First-principles data

Crystal & Space group & System & Functional & Result \\
\hline
ordered In$_{0.25}$Ga$_{0.75}$As & Amm2, orthorhombic & neutral vacant gallium site (site 2 of 2), 32-atom cell, from the pure elements & DFT (r2SCAN) & formation energy 3.71 eV \\
(100) Au1 Ge1 Sc1 surface & P4/nmm, tetragonal & 4.8 Å film & DFT (PBE) & WF 3.89 eV \\